Simulation summary

the reaction Ni(EtCp)2* + H* → Ni(EtCp)* + EtCpH* on Si-terminated NiSi2(111) (EtCpH: 1-ethylcyclopentadiene) was studied in harmonic transition-state theory on rev-vdW-DF2 (remark: this method missed its lab check on barriers; the path may rise further; only an estimate, as no saddle converged), where its log10 of the forward rate constant in s⁻¹ at 200 °C, per site at unit coverages equals 0.8, its log10 of the forward rate constant in s⁻¹ at 300 °C, per site at unit coverages equals 3.1, its log10 of the forward rate constant in s⁻¹ at 400 °C, per site at unit coverages equals 4.7 and its log10 of the reverse rate constant in s⁻¹ at 300 °C, per site at unit coverages equals -13.6.

Within harmonic transition-state theory on optB88-vdW//rev-vdW-DF2, the decomposition of adsorbed MoO₂I₂ to adsorbed MoOI₂ and adsorbed O on the silicon-terminated (101̄1) face of hexagonal MoSi₂ (remark: the same calculation in rev-vdW-DF2 missed its lab check on barriers; it probably has a faster way to split) is found to have a log₁₀ of the forward rate constant kf (s⁻¹) at 200 °C of 6.4, a log₁₀ of the forward rate constant kf (s⁻¹) at 300 °C of 7.6, a log₁₀ of the forward rate constant kf (s⁻¹) at 400 °C of 8.4, a log10 of the reverse rate constant in s⁻¹ at 300 °C, per site at unit coverages of 2.0 and a log10 of the reactive uptake coefficient per gas-surface collision at T = 300 °C of 0.0.

the bond-breaking step that turns adsorbed SiH₃F into adsorbed SiH₃ plus fluorine adatom on Ni/Si-terminated NiSi(111) was studied in harmonic transition-state theory on rev-vdW-DF2 (remark: this method missed its lab check on barriers), where its log₁₀ of the forward rate constant kf (s⁻¹) at 200 °C equals 4.5, its log₁₀ of the forward rate constant kf (s⁻¹) at 300 °C equals 5.7, its log₁₀ of the forward rate constant kf (s⁻¹) at 400 °C equals 6.7, its log10 of the reverse rate constant in s⁻¹ at 300 °C, per site at unit coverages equals -4.4 and its log10 of the reactive uptake coefficient per gas-surface collision at T = 300 °C equals -6.7.

Al(C₂H₅)₂F(ads) → Al(C₂H₅)₂(ads) + F(ads) on Al-terminated Al₃Ta(110) was studied in harmonic transition-state theory on r2SCAN+rVV10//rev-vdW-DF2 (remark: the same calculation in rev-vdW-DF2 missed its lab check on barriers), where its log₁₀ of the forward rate constant kf (s⁻¹) at 200 °C equals 4.8, its log₁₀ of the forward rate constant kf (s⁻¹) at 300 °C equals 6.2, its log₁₀ of the forward rate constant kf (s⁻¹) at 400 °C equals 7.2, its log10 of the reverse rate constant in s⁻¹ at 300 °C, per site at unit coverages equals 12.2 and its log10 of the reactive uptake coefficient per gas-surface collision at T = 300 °C equals 0.0.

Within harmonic transition-state theory on rev-vdW-DF2, the elementary step CCHCHCC* + * → CCHCHC* + C* on Ru(0001) (remark: this method missed its lab check on barriers) is found to have a log₁₀ of the forward rate constant kf (s⁻¹) at 200 °C of 1.7, a log₁₀ of the forward rate constant kf (s⁻¹) at 300 °C of 3.6, a log₁₀ of the forward rate constant kf (s⁻¹) at 400 °C of 5.0 and a log10 of the reverse rate constant in s⁻¹ at 300 °C, per site at unit coverages of -1.8.

Within harmonic transition-state theory on rev-vdW-DF2, the reaction Ru(chd)(CO)3* → Ru(chd)(CO)2* + CO* on Ru/Si-terminated CsCl-type RuSi(110) (chd: 1,3-cyclohexadiene) (remark: this method missed its lab check on barriers; DFT didn't follow the whole path; the saddle is mainly another motion than the bond's breaking) is found to have a log₁₀ of the forward rate constant kf (s⁻¹) at 200 °C of 9.2, a log₁₀ of the forward rate constant kf (s⁻¹) at 300 °C of 9.7, a log₁₀ of the forward rate constant kf (s⁻¹) at 400 °C of 10.0, a log10 of the reverse rate constant in s⁻¹ at 300 °C, per site at unit coverages of -10.1 and a log10 of the reactive uptake coefficient per gas-surface collision at T = 300 °C of -2.6.

Within harmonic transition-state theory on r2SCAN+rVV10//rev-vdW-DF2, the reaction SiCl3N(C(CH3)(NCH3))(CH3)* → SiCl2N(C(CH3)(NCH3))(CH3)* + Cl* on Si-terminated MnP-type RhSi(011) (axes b < a < c) (remark: the same calculation in rev-vdW-DF2 missed its lab check on barriers; a lower, chelated state may have been missed; the saddle is mainly another motion than the bond's breaking) is found to have a log₁₀ of the forward rate constant kf (s⁻¹) at 200 °C of 6.9, a log₁₀ of the forward rate constant kf (s⁻¹) at 300 °C of 7.9 and a log₁₀ of the forward rate constant kf (s⁻¹) at 400 °C of 8.5.

Within harmonic transition-state theory on rev-vdW-DF2, the bond-breaking step that turns adsorbed CH₃N(C)CH₂CH₂N(CH₂)CH₃ into adsorbed CH₃N(C)CH₂CH₂N(CH)CH₃ plus hydrogen adatom on Al/Co-terminated CoAl(110) (remark: this method missed its lab check on barriers) is found to have a log₁₀ of the forward rate constant kf (s⁻¹) at 200 °C of 11.7, a log₁₀ of the forward rate constant kf (s⁻¹) at 300 °C of 12.0, a log₁₀ of the forward rate constant kf (s⁻¹) at 400 °C of 12.2 and a log10 of the reverse rate constant in s⁻¹ at 300 °C, per site at unit coverages of 7.3.

the reaction CH4* → CH3* + H* on Al-terminated θ-CuAl2(001) precovered with 8.2 CH3 per nm² (periodic surface cell of 1.46 square nanometres) was studied in harmonic transition-state theory on optB88-vdW//rev-vdW-DF2 (remark: the same calculation in rev-vdW-DF2 missed its lab check on clean surfaces' barriers; the surface itself rearranges), where its log₁₀ of the forward rate constant kf (s⁻¹) at 200 °C equals -17.3, its log₁₀ of the forward rate constant kf (s⁻¹) at 300 °C equals -12.7, its log₁₀ of the forward rate constant kf (s⁻¹) at 400 °C equals -9.4 and its log10 of the reactive sticking probability at 300 °C, assuming no blocking by the layer equals -23.8.

Within harmonic transition-state theory on optB88-vdW//rev-vdW-DF2, Al(C₂H₅)(ad) + H(ad) → Al(ad) + C₂H₆(ad) on Al/Rh-terminated RhAl(110) (remark: the same calculation in rev-vdW-DF2 missed its lab check on barriers) is found to have a log10 of the forward rate constant in s⁻¹ at 200 °C, per site at unit coverages of -5.7, a log10 of the forward rate constant in s⁻¹ at 300 °C, per site at unit coverages of -2.4, a log10 of the forward rate constant in s⁻¹ at 400 °C, per site at unit coverages of -0.1 and a log10 of the reverse rate constant in s⁻¹ at 300 °C, per site at unit coverages of 2.3.

the bond-breaking step that turns adsorbed SiHF into adsorbed SiF plus hydrogen adatom on Si/Ti-terminated Ti₅Si₃(0001) was studied in harmonic transition-state theory on rev-vdW-DF2 (remark: this method missed its lab check on barriers; the program warned about an electronic state; the barrier may be too low, as DFT didn't follow the whole path), where its log₁₀ of the forward rate constant kf (s⁻¹) at 200 °C equals 5.5, its log₁₀ of the forward rate constant kf (s⁻¹) at 300 °C equals 6.8, its log₁₀ of the forward rate constant kf (s⁻¹) at 400 °C equals 7.7 and its log10 of the reverse rate constant in s⁻¹ at 300 °C, per site at unit coverages equals 1.1.

the reaction MeCpH* → (MeCp)* + H* on Al/Sc-terminated Al3Sc(111) (MeCpH: 1-methylcyclopentadiene) was studied in harmonic transition-state theory on r2SCAN+rVV10//rev-vdW-DF2 (remark: the same calculation in rev-vdW-DF2 missed its lab check on barriers), where its log₁₀ of the forward rate constant kf (s⁻¹) at 200 °C equals 11.1, its log₁₀ of the forward rate constant kf (s⁻¹) at 300 °C equals 11.5, its log₁₀ of the forward rate constant kf (s⁻¹) at 400 °C equals 11.7, its log10 of the reverse rate constant in s⁻¹ at 300 °C, per site at unit coverages equals 3.5 and its log10 of the reactive uptake coefficient per gas-surface collision at T = 300 °C equals 0.0.

Within harmonic transition-state theory on rev-vdW-DF2, the reaction CH3NHCH2* → CH3NHCH* + H* on Ni-terminated δ-Ni2Si(100) (axes b < a < c) (remark: this method missed its lab check on barriers) is found to have a log₁₀ of the forward rate constant kf (s⁻¹) at 200 °C of 6.7, a log₁₀ of the forward rate constant kf (s⁻¹) at 300 °C of 7.9, a log₁₀ of the forward rate constant kf (s⁻¹) at 400 °C of 8.7 and a log10 of the reverse rate constant in s⁻¹ at 300 °C, per site at unit coverages of 9.3.

Within harmonic transition-state theory on r2SCAN+rVV10//rev-vdW-DF2, H₂* dissociation to 2 H* on Mo(321) (remark: the same calculation in rev-vdW-DF2 missed its lab check on barriers; it probably has a faster way to split) is found to have a log₁₀ of the forward rate constant kf (s⁻¹) at 200 °C of 13.0, a log₁₀ of the forward rate constant kf (s⁻¹) at 300 °C of 13.1, a log₁₀ of the forward rate constant kf (s⁻¹) at 400 °C of 13.1, a log10 of the reverse rate constant in s⁻¹ at 300 °C, per site at unit coverages of 2.6 and a log10 of the reactive uptake coefficient per gas-surface collision at T = 300 °C of 0.0.

Within harmonic transition-state theory on optB88-vdW//rev-vdW-DF2, the reaction NH3* + Cl* → NH2* + HCl* on Si-terminated ZrSi2(021) (axes c < a < b) (remark: the same calculation in rev-vdW-DF2 missed its lab check on barriers) is found to have a log10 of the forward rate constant in s⁻¹ at 200 °C, per site at unit coverages of 0.7, a log10 of the forward rate constant in s⁻¹ at 300 °C, per site at unit coverages of 2.7, a log10 of the forward rate constant in s⁻¹ at 400 °C, per site at unit coverages of 4.2 and a log10 of the reverse rate constant in s⁻¹ at 300 °C, per site at unit coverages of 9.4.

the elementary step cyclo[CH₂CH₂CH₂CH₂CH₂]_ads → cyclo[CH₂CH₂CH₂CH₂CH]_ads + H_ads at the Al-terminated Al₃Ti(110) surface was studied in harmonic transition-state theory on RPBE//rev-vdW-DF2 (remark: the reactant is unbound in this method, so this means little), where its log₁₀ of the forward rate constant kf (s⁻¹) at 200 °C equals -5.2, its log₁₀ of the forward rate constant kf (s⁻¹) at 300 °C equals -2.2 and its log₁₀ of the forward rate constant kf (s⁻¹) at 400 °C equals -0.1.

the reaction Mo((CH3)3CN)2(N(CH3)2)2(NH3)* → Mo((CH3)3CN)2(N(CH3)2)(NH3)* + N(CH3)2* on Mo/N-terminated β-Mo2N(001) was studied in harmonic transition-state theory on RPBE//rev-vdW-DF2 (remark: the program warned about an electronic state), where its log₁₀ of the forward rate constant kf (s⁻¹) at 200 °C equals 8.5, its log₁₀ of the forward rate constant kf (s⁻¹) at 300 °C equals 9.4, its log₁₀ of the forward rate constant kf (s⁻¹) at 400 °C equals 10.0 and its log10 of the reverse rate constant in s⁻¹ at 300 °C, per site at unit coverages equals -1.7.

CH₃CCH* dissociation to CH₂CCH* + H* on Si-terminated IrSi(011) (cell axes ordered b < a < c) was studied in harmonic transition-state theory on RPBE//rev-vdW-DF2, where its log₁₀ of the forward rate constant kf (s⁻¹) at 200 °C equals 2.2, its log₁₀ of the forward rate constant kf (s⁻¹) at 300 °C equals 4.0, its log₁₀ of the forward rate constant kf (s⁻¹) at 400 °C equals 5.3, its log10 of the reverse rate constant in s⁻¹ at 300 °C, per site at unit coverages equals 9.6 and its log10 of the reactive uptake coefficient per gas-surface collision at T = 300 °C equals -3.1.

the surface step cyclo[CH(SiH₃)CHCHCHCH]* → (Cp)* + SiH₃* on the Si-terminated C54-TiSi₂(111) surface was studied in harmonic transition-state theory on r2SCAN+rVV10//rev-vdW-DF2 (remark: the same calculation in rev-vdW-DF2 missed its lab check on barriers), where its log₁₀ of the forward rate constant kf (s⁻¹) at 200 °C equals 7.9, its log₁₀ of the forward rate constant kf (s⁻¹) at 300 °C equals 8.7, its log₁₀ of the forward rate constant kf (s⁻¹) at 400 °C equals 9.2 and its log10 of the reactive uptake coefficient per gas-surface collision at T = 300 °C equals -2.7.

Within harmonic transition-state theory on rev-vdW-DF2, the reaction SiBr2N(CH3)2* → SiBrN(CH3)2* + Br* on Si-terminated NbSi2(10-12) (remark: this method missed its lab check on barriers) is found to have a log₁₀ of the forward rate constant kf (s⁻¹) at 200 °C of 9.7, a log₁₀ of the forward rate constant kf (s⁻¹) at 300 °C of 10.2, a log₁₀ of the forward rate constant kf (s⁻¹) at 400 °C of 10.6 and a log10 of the reverse rate constant in s⁻¹ at 300 °C, per site at unit coverages of 5.2.

Within harmonic transition-state theory on RPBE//rev-vdW-DF2, the reaction cyclo[C(CCH)CCHCHCH]* → cyclo[C(C)CCHCHCH]* + CH* on Al/Ni-terminated NiAl(110) is found to have a log₁₀ of the forward rate constant kf (s⁻¹) at 200 °C of -5.2, a log₁₀ of the forward rate constant kf (s⁻¹) at 300 °C of -2.1, a log₁₀ of the forward rate constant kf (s⁻¹) at 400 °C of 0.1 and a log10 of the reverse rate constant in s⁻¹ at 300 °C, per site at unit coverages of 4.7.

scission of surface-bound CHC into surface-bound CH and a carbon adatom on the Co/Si termination of CoSi(100) was studied in harmonic transition-state theory on rev-vdW-DF2 (remark: this method missed its lab check on barriers), where its log₁₀ of the forward rate constant kf (s⁻¹) at 200 °C equals -2.7, its log₁₀ of the forward rate constant kf (s⁻¹) at 300 °C equals 0.0 and its log₁₀ of the forward rate constant kf (s⁻¹) at 400 °C equals 1.8.

Within harmonic transition-state theory on rev-vdW-DF2, the reaction Al(N(CH3)2)2* + TiCpCl3* → Al(N(CH3)2)2Cl* + TiCpCl2* on Al-terminated γ-TiAl(110) (remark: this method missed its lab check on barriers; close to its periodic image, so may depend on the cell's size; a lower minimum lies just before the saddle) is found to have a log10 of the forward rate constant in s⁻¹ at 200 °C, per site at unit coverages of 13.0, a log10 of the forward rate constant in s⁻¹ at 300 °C, per site at unit coverages of 13.1 and a log10 of the forward rate constant in s⁻¹ at 400 °C, per site at unit coverages of 13.1.

MoOCl(ads) → MoO(ads) + Cl(ads) on Si-terminated Mo₅Si₃(110) was studied in harmonic transition-state theory on r2SCAN+rVV10//rev-vdW-DF2 (remark: the same calculation in rev-vdW-DF2 missed its lab check on barriers; no saddle, and the path may rise further), where its log₁₀ of the forward rate constant kf (s⁻¹) at 200 °C equals 10.3, its log₁₀ of the forward rate constant kf (s⁻¹) at 300 °C equals 10.7, its log₁₀ of the forward rate constant kf (s⁻¹) at 400 °C equals 11.0 and its log10 of the reverse rate constant in s⁻¹ at 300 °C, per site at unit coverages equals 11.8.

Within harmonic transition-state theory on r2SCAN+rVV10//rev-vdW-DF2, the surface step Rh(CH₃C(O)CHC(CH₂)O)(CO)₂* → Rh(CO)₂* + CH₃C(O)CHC(CH₂)O* on the Rh(111) surface (remark: the same calculation in rev-vdW-DF2 missed its lab check on barriers; DFT didn't follow the whole path; the slab's lower magnetic state isn't used) is found to have a log₁₀ of the forward rate constant kf (s⁻¹) at 200 °C of 2.4, a log₁₀ of the forward rate constant kf (s⁻¹) at 300 °C of 4.4, a log₁₀ of the forward rate constant kf (s⁻¹) at 400 °C of 5.8 and a log10 of the reverse rate constant in s⁻¹ at 300 °C, per site at unit coverages of 6.6.

the surface reaction Ti(NH₂)Br₄_ads → TiBr₄_ads + NH₂_ads at the N/Ti-terminated (100) surface of TiN was studied in harmonic transition-state theory on RPBE//rev-vdW-DF2, where its log₁₀ of the forward rate constant kf (s⁻¹) at 200 °C equals 0.7, its log₁₀ of the forward rate constant kf (s⁻¹) at 300 °C equals 2.8, its log₁₀ of the forward rate constant kf (s⁻¹) at 400 °C equals 4.3 and its log10 of the reverse rate constant in s⁻¹ at 300 °C, per site at unit coverages equals 1.9.

Within harmonic transition-state theory on r2SCAN+rVV10//rev-vdW-DF2, the bond scission of adsorbed CH₂C(O)N that gives CH₂CN* and O* on copper (111) (remark: the same calculation in rev-vdW-DF2 missed its lab check on barriers) is found to have a log₁₀ of the forward rate constant kf (s⁻¹) at 200 °C of 4.5, a log₁₀ of the forward rate constant kf (s⁻¹) at 300 °C of 6.0, a log₁₀ of the forward rate constant kf (s⁻¹) at 400 °C of 7.1 and a log10 of the reverse rate constant in s⁻¹ at 300 °C, per site at unit coverages of 5.5.

the bond-breaking step that turns adsorbed SiCl₃N(CH₃)₂ into adsorbed SiCl₂N(CH₃)₂ plus chlorine adatom on Co/Si-terminated CoSi₂(110) was studied in harmonic transition-state theory on RPBE//rev-vdW-DF2 (remark: the reactant is unbound in this method, so this means little), where its log₁₀ of the forward rate constant kf (s⁻¹) at 200 °C equals 2.3, its log₁₀ of the forward rate constant kf (s⁻¹) at 300 °C equals 3.8 and its log₁₀ of the forward rate constant kf (s⁻¹) at 400 °C equals 4.9.

Within harmonic transition-state theory on RPBE//rev-vdW-DF2, the Ru(C₂H₅)F₄* + H* -> RuF₄* + C₂H₆* step on the Al-terminated RuAl(100) slab (remark: the saddle is only one stage's, and another may be higher; a much lower path may exist; DFT didn't follow the whole path) is found to have a log10 of the forward rate constant in s⁻¹ at 200 °C, per site at unit coverages of -2.6, a log10 of the forward rate constant in s⁻¹ at 300 °C, per site at unit coverages of 0.1, a log10 of the forward rate constant in s⁻¹ at 400 °C, per site at unit coverages of 2.0 and a log10 of the reverse rate constant in s⁻¹ at 300 °C, per site at unit coverages of -4.3.

Within harmonic transition-state theory on rev-vdW-DF2, the elementary step cyclo[CH₂CH₂CH₂CH₂CHCH]_ads → cyclo[CH₂CH₂CH₂CHCHCH]_ads + H_ads at the Si-terminated Mo₃Si(110) surface (remark: this method missed its lab check on barriers) is found to have a log₁₀ of the forward rate constant kf (s⁻¹) at 200 °C of 8.5, a log₁₀ of the forward rate constant kf (s⁻¹) at 300 °C of 9.0, a log₁₀ of the forward rate constant kf (s⁻¹) at 400 °C of 9.4, a log10 of the reverse rate constant in s⁻¹ at 300 °C, per site at unit coverages of 8.6 and a log10 of the reactive uptake coefficient per gas-surface collision at T = 300 °C of -2.2.

Within harmonic transition-state theory on r2SCAN+rVV10//rev-vdW-DF2, the IrO(a) → Ir(a) + O(a) dissociation step on the Ir(111) facet (remark: the same calculation in rev-vdW-DF2 missed its lab check on barriers; a much lower path may exist) is found to have a log₁₀ of the forward rate constant kf (s⁻¹) at 200 °C of -6.8, a log₁₀ of the forward rate constant kf (s⁻¹) at 300 °C of -3.4, a log₁₀ of the forward rate constant kf (s⁻¹) at 400 °C of -1.1 and a log10 of the reverse rate constant in s⁻¹ at 300 °C, per site at unit coverages of 6.0.

Within harmonic transition-state theory on rev-vdW-DF2, the reaction CH2CNHCH2* → CH2CNHCH* + H* on Co(0001) (remark: this method missed its lab check on barriers) is found to have a log₁₀ of the forward rate constant kf (s⁻¹) at 200 °C of 9.9, a log₁₀ of the forward rate constant kf (s⁻¹) at 300 °C of 10.5, a log₁₀ of the forward rate constant kf (s⁻¹) at 400 °C of 10.9 and a log10 of the reverse rate constant in s⁻¹ at 300 °C, per site at unit coverages of 8.7.